DFT results

We ran PET-OMat-S (machine-learned potential) on TlScTe$_2$ in R3m, no. 160 and found that its lowest zone-centre optic mode frequency (negative when imaginary) is 42.20 cm-1. We ran DFT-PBEsol on Y$_6$BiO$_{12}$ in R$\bar{3}$, no. 148 and found that its lowest zone-centre optic mode frequency (negative when imaginary) is 124.9 cm-1. When CsK$_3$Ag$_2$As$_2$ in Pm, no. 6 is calculated with DFT-r2SCAN, the average volume per atom is 31.7 Å³ per atom. When VMoF$_6$ in R$\bar{3}$, no. 148 (+1.5% uniaxial strain along [11-20]) is calculated with DFT-HSE06 (remark: without LO-TO splitting), the highest Γ-point phonon frequency is 628 cm-1.